Computed values

At the DFT (r2SCAN) level, Co₂NbSi (cobalt niobium silicide) (space group P2₁/m) shows an enthalpy of formation of -0.44 eV per atom.
According to DFT (r2SCAN), YSc₂Ge (yttrium scandium germanide) (space group P4₂/n) has an enthalpy of formation of -0.52 eV per atom.
At the DFT (r2SCAN) level, the Hf-Ti-Co-Pd compound Hf₃Ti₂Co₂Pd₁₃ (space group P4/mmm) shows an enthalpy of formation of -0.68 eV per atom.
According to r2SCAN+rVV10, MgTaSbO6 (space group P-31m) has an enthalpy of formation of -2.52 eV per atom.
At the DFT (r2SCAN) level, Re₂Si (rhenium silicide) (space group Pbam) shows an enthalpy of formation of -0.25 eV per atom.
At the r2SCAN+rVV10 level, InBi (space group P42/mnm) shows an enthalpy of formation of 0.04 eV per atom.
According to hybrid DFT (HSE06), RbLu(NO3)4 (space group P-421c) has an enthalpy of formation of -0.96 eV per atom.
At the r2SCAN+rVV10 level, WSe5 (space group P1) shows an enthalpy of formation of -0.27 eV per atom.
According to DFT (r2SCAN), yttrium ruthenate pyrochlore has an enthalpy of formation of -2.46 eV per atom.
At the r2SCAN+U level, NiMnO₃ (nickel manganese oxide) (space group Pnnm) shows an enthalpy of formation of -1.50 eV per atom.
At the r2SCAN+U+rVV10 level, CoSnO₄ (cobalt tin oxide) (space group Pbcn) shows an enthalpy of formation of -1.40 eV per atom.
At the DFT (r2SCAN) level, Be12Sb4O21 (space group Imm2) shows an enthalpy of formation of -2.43 eV per atom.
According to DFT (r2SCAN), Ag₂InAlO₄ (silver indium aluminum oxide) (space group P312) has an enthalpy of formation of -1.67 eV per atom.
According to r2SCAN+rVV10, NaScTe₂ (sodium scandium telluride) (space group P-3m1) has an enthalpy of formation of -1.41 eV per atom.
According to DFT (r2SCAN), La3RuPb (space group P63/mmc) has an enthalpy of formation of -0.59 eV per atom.
According to DFT (r2SCAN), WCuSi₂ (tungsten copper silicide) (space group P2₁/m) has an enthalpy of formation of 0.07 eV per atom.